First-principles data

Q: What does r2SCAN give for interstitial boron (B) at the metastable coincident interface between N-terminated WC-type TaN(0001) and Al-terminated θ-CuAl2(001) (preferred site, area per solute 1.08 nm², surface cell ratio 3:15, relative rotation 15°, residual TaN strain 0.1% / -3.7%) (remark: an idealized interface, with no sites tried inside the TaN; the clean interface may be only metastable; a lower structure may exist)?
A: The QTAIM charge of the B solute is -2.52 e.